First-principles data

LaY3Pt4Bi4 in Cm, +2.4% biaxial strain in the (001) plane / PBEsol / atomic volume: 25.8 Å^3/atom
T1-phase NaNbO3, (001) biaxial strain, ε = -4.5% / MS2 / conduction-band effective mass: 0.43 m0
GeO8Si2Zr in C2 / MS2 / calculated band-gap energy: 5.04 eV
HfS2Se2Sn, nanosheet, uniaxial ΔL/L_0 = -3% along the in-plane direction orthogonal to a shortest lattice vector / PBEsol / electron work function: 5.82 eV
TaSe2, sheet / PBEsol / electron work function: 4.68 eV
BrClN2Ti2 in Pmm2 / PBE+D3(BJ) / E_form: -1.57 eV/atom
BaHfO9Si3 in P-6c2, (0001) biaxial strain, ε = +0.8% / BLYP / harmonic mean of the directional hole effective masses: 2.774 m0
cubic TeZn, (001) biaxial strain, ε = +1.2% / PBE / harmonic mean of the directional hole effective masses: 0.170 m0 / E(ε) − E(0): 1.456 meV atom⁻¹ / mean biaxial stress (tension positive): 0.702 GPa; vs experimental value: unstrained TeZn (F-43m): hole mass = 0.65 m_e (298 K)
ordered Cd0.6Zn0.4O in R-3m, uniaxial strain ε = -1% along [0001] / r2SCAN / atomic volume: 11.6 Å^3/atom
ordered In0.5Sc0.5N in P3m1, P3m1 ordered phase, 50% dissimilar pairs / r2SCAN / relative energy vs. the P3m1 ordering with 25% heteroatomic pairs: 14.69 meV atom⁻¹
HfO6Sr2Zr in I4/m / RPBE (remark: doubtful: it includes the strain energy of another functional's geometry) / energy per atom referenced to the Amm2 structure: -23.02 meV atom⁻¹
TaMoS3Se in P3m1 / PBE+D3(BJ) / theoretical density: 6.707 g/cm3 / mean distance to the closest neighbouring atom: 2.456 Å / lattice parameter a: 3.257 Å / lattice constant c: 12.18 Å / average of the 6 shortest interatomic distances from the Ta site: 2.510 Å